First-principles data

Formula, Space group, System, Functional, Remark, Result
GaN, F-43m, "extrinsic stacking fault on (111), spacing between periodic images d = 49 Å", TASK on r2SCAN geometries, not checked against measurements, calculated band gap of the unfaulted crystal 2.884 eV
Ge, Fd-3m, "C on Ge's site at the coherent twin boundary on (111), charge state 0", r2SCAN (VASP), -, relaxation volume at a bulk-like site far from the fault plane -26.5 Å³
an isolated pair of neutral Se and Hg atoms, -, "lowest electronic state found, classical scattering by the repulsive part of the potential, by centre-of-mass energy", scalar-relativistic ωB97M-V, not checked against measurements, cross section for momentum transfer at an energy of 100 eV 4.94 Å²; cross section for momentum transfer at an energy of 300 eV 3.24 Å²; cross section for momentum transfer at an energy of 1000 eV 1.86 Å²; cross section for momentum transfer at an energy of 3000 eV 1.02 Å²
amorphous InGaZnO4 with 6.9 OH per nm², -, "N atom (bonded to 2 C and Zr; accepting an H bond from O; one of 3 alike) of intact adsorbed Zr(NMe2)4, coverage 0.86 per nm²", PBEsol ΔSCF on r2SCAN+rVV10 geometries, "its lab check passed, but had no case like this; one small patch, and a learned potential made the glass; the surface is metastable, as it has a lower form; at best metastable, as a reacted form is lower", "EB(N 1s) (adsorbate-free surface E_vac = 0, calibrated to one experimental line) 402.77 eV"
elementary step CH2CH* + O* → CH2C* + OH* on Ir(111), -, -, harmonic transition-state theory on r2SCAN+rVV10//rev-vdW-DF2, the same calculation in rev-vdW-DF2 missed its lab check on barriers, "log10 of the forward reaction rate per site in s⁻¹ at unit coverages and 200 °C 1.4; log10 of the forward reaction rate per site in s⁻¹ at unit coverages and 300 °C 3.5; log10 of the forward reaction rate per site in s⁻¹ at unit coverages and 400 °C 5.0; common logarithm of the rate constant of the back reaction in s⁻¹ per site, at 300 °C and unit coverages 0.6"
the gas-phase dissociative ionization e⁻ + TaCl4(OH) → TaCl3(OH)⁺ + Cl + 2 e⁻, -, -, r2SCAN-D4//ωB97X-D3(BJ), not checked against measurements, "Eth (thermochemical, 0 K) 10.58 eV"
"CH4 on hydroxylated m-HfO2(-111) (2.3 terminal OH, 2.3 bridging OH, 2.3 H2O per nm²)", -, "not dissociated, surface concentration 0.76E14 cm-2", HSE06-D3//r2SCAN+rVV10, not checked against measurements, adsorbate binding energy Eb (more negative = stronger binding) -0.25 eV
AlH3 adsorbed on Al-terminated Al3Ta(110), -, -, rev-vdW-DF2, -, "shortest bond from adsorbate Al to surface Al 2.63 Å; minimum adsorbate–surface Al–Ta distance 2.79 Å; minimum adsorbate–surface H–Al distance 1.74 Å; r_max(Al–H), adsorbate-internal bonds 1.79 Å"